Calculated properties

| crystal | space group | functional | remark | incompressibility [GPa] |
|---|---|---|---|---|
| CsKGa₂Pb₂ | P4mm | PET-MAD-S 1.6 (machine-learned potential) | doubtful: it relaxed to a cell whose proportions differ from the given one's by over 8% | 19 |